[PET-OMat-S (machine-learned potential)] Co3AgAu3 (I4mm) (remark: without LO-TO splitting): highest phonon wavenumber at q = 0 (without LO–TO splitting) = 221 cm^-1
[WC] ScInPbBr6 (P312) (remark: without LO-TO splitting): highest phonon wavenumber at q = 0 (without LO–TO splitting) = 225 cm^-1
[EAM (force field)] Ta4W2Mo3 (P-3m1) (remark: without LO-TO splitting): highest phonon wavenumber at q = 0 (without LO–TO splitting) = 216 cm^-1
[DFT-r2SCAN] Ni8N (P4_2/mnm) (remark: doubtful; without LO-TO splitting): highest phonon wavenumber at q = 0 (without LO–TO splitting) = 613 cm^-1
[EAM (force field)] WAg (Pm-3m) (remark: without LO-TO splitting): highest phonon wavenumber at q = 0 (without LO–TO splitting) = 193 cm^-1
[PET-OMat-S (machine-learned potential)] Co2Pd2Si (Cmmm) (remark: without LO-TO splitting): highest phonon wavenumber at q = 0 (without LO–TO splitting) = 335 cm^-1
[PET-OMat-S (machine-learned potential)] ZrRu6Si5 (Cmmm) (remark: without LO-TO splitting): highest phonon wavenumber at q = 0 (without LO–TO splitting) = 434 cm^-1
[SevenNet-0 (machine-learned potential)] Zr5VC6 (C2/m) (remark: without LO-TO splitting): highest phonon wavenumber at q = 0 (without LO–TO splitting) = 669 cm^-1
[PET-MAD-S 1.6 (machine-learned potential)] K5AgO2Te (P4/mmm) (remark: without LO-TO splitting): highest phonon wavenumber at q = 0 (without LO–TO splitting) = 546 cm^-1
[DFT-PBEsol] KVN2 (Fd-3m) (remark: without LO-TO splitting): highest phonon wavenumber at q = 0 (without LO–TO splitting) = 1089 cm^-1
[PET-OMAD-S (machine-learned potential)] Zr2Pd2InBi (I-42d) (remark: without LO-TO splitting): highest phonon wavenumber at q = 0 (without LO–TO splitting) = 201 cm^-1
[MACE-MPA-0 (machine-learned potential)] Y6IrS12 (R-3) (remark: without LO-TO splitting): highest phonon wavenumber at q = 0 (without LO–TO splitting) = 307 cm^-1
[MACE-MPA-0+D3(BJ) (machine-learned potential)] HfZr2S4Se2 (P-3m1) (remark: without LO-TO splitting): highest phonon wavenumber at q = 0 (without LO–TO splitting) = 324 cm^-1
[DFT-r2SCAN] InAl3N3Sb (Cm) (remark: without LO-TO splitting): highest phonon wavenumber at q = 0 (without LO–TO splitting) = 839 cm^-1
[vdW-DF2] Cu2HgSiSe4 (I-42m) (remark: without LO-TO splitting): highest phonon wavenumber at q = 0 (without LO–TO splitting) = 342 cm^-1
[PET-OMAD-S+D3(BJ) (machine-learned potential)] C7H3F2N (P2_1/m), pressure: 2 GPa (remark: without LO-TO splitting): highest phonon wavenumber at q = 0 (without LO–TO splitting) = 3159 cm^-1